Computed values

PW91 predicts that Ni2Ge in P63/mmc (on the lattice of Ni2Si) has a theoretical energy gap of 0.00 eV.
PBE gives rhombohedral Co3Li4MnO8 in R-3m (remark: doubtful: the average over energy may be far from the value at the Fermi level itself, and can even change the other way) a spin polarization P close to the Fermi level of -74.16 %.
PBE gives AuPdSi2 in Cmcm a volume per atom of 16.4 Å³ per atom.
HSE06 gives a nanosheet of GaTe a theoretical energy gap of 2.26 eV.
PBE gives rhombohedral FeLuNiO4 in R3m (-3% biaxial strain parallel to (0001)) (remark: doubtful) a D(E) averaged from about 0.2 eV below to about 0.2 eV above EF of 0.534 states/eV per atom and a spin polarization P close to the Fermi level of -80.54 %.
LDA gives tetragonal AlCdTe4Tl in I-4 (in the CdAlInTe4 lattice) a theoretical energy gap of 0.52 eV.
r2SCAN+rVV10 predicts that hexagonal MoTe4Ti in P-6m2 has a D(E) averaged from about 0.2 eV below to about 0.2 eV above EF of 0.234 states/eV per atom.
PBEsol predicts that orthorhombic Ba2InSe5Y in Cmc21 has a formation energy from the elements of -1.65 eV atom⁻¹.
rVV10 gives NbWTe4 in P-6m2 a ρ of 7.966 g/cc, an average nearest-neighbour interatomic distance of 2.804 Å, a lattice parameter a of 3.664 Å, a cell length c of 14.11 Å and a Te-site bond length averaged over the 3 nearest neighbours of 2.804 Å.
PBEsol gives tetragonal O6PbSc2Sr in P4/mmm (at 3 GPa) a ΔV/V0 of -2.192 %.
PBE+U predicts that orthorhombic Bi2Cs2O7V2 in Imm2 has a largest local spin magnetic moment μ_spin of 1.860 μ_B.
PBE gives hexagonal C2SiTi in P63mc (remark: doubtful) an ε(0) of 23.7.
PBE gives cubic F2Zn in Fm-3m (remark: doubtful) an ε(0) of 15.4.
PBE gives Pr3Fe4Ge4 in I-42m a formation energy from the elements of -0.44 eV atom⁻¹.
r2SCAN gives TaNbCN in P4/mmm (+2.4% biaxial strain in the (001) plane) a lattice parameter a of 3.212 Å, a cell length c of 4.412 Å, a ρ of 10.94 g/cc, an average nearest-neighbour interatomic distance of 2.206 Å, a minimum distance from Nb to its nearest neighbors of 2.206 Å and a maximum first-shell bond length around niobium of 2.271 Å.
PBE predicts that rorisite (CaClF) (+1.2% biaxial strain parallel to (100)) has an E_strained − E_unstrained of 1.215 meV per atom and a mean in-plane stress (negative in compression) of 0.934 GPa.